Computed values

SiH3CH3 on Si-terminated HfSi(210) (b < c < a setting)
functional: detailed balance with unit sticking on rev-vdW-DF2
remark: this method missed its lab check on binding energies
log10 of the desorption rate constant in s⁻¹ at 200 °C: 3.7
log10 of the desorption rate constant in s⁻¹ at 300 °C: 5.9
log10 of the desorption rate constant in s⁻¹ at 400 °C: 7.5